crystal, theory, remark, "E_form (ref. Ru(s), CH4(g), H2(g)) [eV]"
Ru(cyclo[C(CH2CH2)CHCHCHCH])(EtCp) adsorbed on Ru(10-11), optB88-vdW//rev-vdW-DF2, "the same calculation in rev-vdW-DF2 missed its lab check; some starts fell apart, so it may be short-lived", 10.76